Calculated properties

Task: estimate the HSEsol result for Zr6RuTe2 [P31m].
Answer: density of states within about 0.4 eV of the Fermi level 0.540 states/eV per atom

Q: What does DFT-r2SCAN give for substitutional O on the N site (site 8 of 8) in monoclinic ordered Sc0.125In0.375Ga0.5N [Pm, #6] (1/16 substitution)?
A: The substitution energy is -1.49 eV.